DFT results

Within r2SCAN, Co₂Pd₃Zn₄ (P3̄m1, no. 164) is found to have a D_calc of 9.68 g/cc, a decomposition energy (negative if stable) of 103 meV atom⁻¹, an atomization energy per atom of 3.38 eV atom⁻¹ and a DOS at the Fermi level of 0.62 per eV per atom.
Within r²SCAN+rVV10, hafnium diphosphide (P2₁/m, no. 11) is found to have a D_calc of 8.16 g/cc, an atomization energy per atom of 5.60 eV atom⁻¹ and a DOS at the Fermi level of 0.341 per eV per atom. In experiments on HfP2 (Pnma), the density is 8.165 g/cm³ (X-ray).
Within r²SCAN+U, NiInO₃ (P2₁/c, no. 14) is found to have a D_calc of 7.25 g/cc and a decomposition energy (negative if stable) of 63 meV atom⁻¹.
Zr₂Mn₅Sn₃ (P4mm, no. 99) was studied in r2SCAN, where its D_calc equals 6.87 g/cc, its decomposition energy (negative if stable) equals 109 meV atom⁻¹, its atomization energy per atom equals 3.90 eV atom⁻¹ and its DOS at the Fermi level equals 0.40 per eV per atom.